ordered Sn0.25Si0.75O2 (C2/m, #12), -2% (010) biaxial strain | r²SCAN | unit cell dimension a: 8.388 Å | lattice constant b: 5.735 Å | cell parameter along the c axis: 4.260 Å | theoretical density: 5.366 g cm⁻³ | average nearest-neighbor distance: 1.782 Å | shortest bond length from Sn to its first coordination sphere: 1.996 Å
ordered ZnS0.75Se0.25 (R3m, #160) | GGA-PBE | unit cell dimension a: 3.902 Å | cell parameter along the c axis: 38.25 Å | theoretical density: 4.313 g cm⁻³ | average nearest-neighbor distance: 2.370 Å
YScInN3 (P3m1) | GGA-PBEsol | unit cell dimension a: 3.317 Å | cell parameter along the c axis: 7.934 Å | theoretical density: 6.386 g cm⁻³ | average nearest-neighbor distance: 2.302 Å | shortest bond length from In to its first coordination sphere: 2.323 Å | distance from indium to the furthest atom in its first coordination sphere: 2.353 Å
Ba4Nb2O9 (P63/m, #176) | GGA-PBEsol | unit cell dimension a: 6.053 Å | cell parameter along the c axis: 16.52 Å | theoretical density: 5.571 g cm⁻³ | average nearest-neighbor distance: 2.148 Å | shortest bond length from O to its first coordination sphere: 1.886 Å | distance from oxygen to the furthest atom in its first coordination sphere: 2.157 Å
MgCd3Zn2Te6 (P3m1, #156), +2% (0001) biaxial strain | GGA-PBEsol | unit cell dimension a: 4.562 Å | cell parameter along the c axis: 21.85 Å | theoretical density: 5.304 g cm⁻³ | average nearest-neighbor distance: 2.744 Å | shortest bond length from Cd to its first coordination sphere: 2.805 Å | distance from cadmium to the furthest atom in its first coordination sphere: 2.811 Å
hexagonal close-packed La, -1.6% (0001) biaxial strain | GGA-PBEsol | unit cell dimension a: 3.608 Å | cell parameter along the c axis: 5.993 Å | theoretical density: 6.829 g cm⁻³ | average nearest-neighbor distance: 3.608 Å | shortest bond length from La to its first coordination sphere: 3.608 Å | distance from lanthanum to the furthest atom in its first coordination sphere: 3.649 Å; vs expt.: unstrained La (hexagonal close packed, P63/mmc): density = 6.145 g/cm³ (298 K)
Ga3AlN4 (P3m1) | LDA | unit cell dimension a: 3.140 Å | cell parameter along the c axis: 10.21 Å | theoretical density: 5.568 g cm⁻³ | average nearest-neighbor distance: 1.911 Å | shortest bond length from Ga to its first coordination sphere: 1.922 Å | distance from gallium to the furthest atom in its first coordination sphere: 1.943 Å
MnFeF4 (P-4m2, #115) | PBE+U | unit cell dimension a: 3.689 Å | cell parameter along the c axis: 5.331 Å